crystal & case & theory & remark & decadic logarithm of the forward rate coefficient in s⁻¹ at 200 °C & decadic logarithm of the forward rate coefficient in s⁻¹ at 300 °C & decadic logarithm of the forward rate coefficient in s⁻¹ at 400 °C \\
\hline
the reaction Ru(PhEt)(chd)* → Ru(cyclo[C(CHCH3)CHCHCHCHCH])(chd)* + H* on Ru(0001) & PhEt: ethylbenzene, chd: 1,3-cyclohexadiene & harmonic transition-state theory on RPBE//rev-vdW-DF2 & the reactant is unbound in this method, so this means little & 9.6 & 10.3 & 10.7 \\
Mo(CH$_2$CHCHCH$_2$)* → Mo(CH$_2$CHCCH$_2$)* + H* on Mo(110) & - & harmonic transition-state theory on rev-vdW-DF2 & this method missed its lab check on barriers & 5.3 & 6.8 & 7.8 \\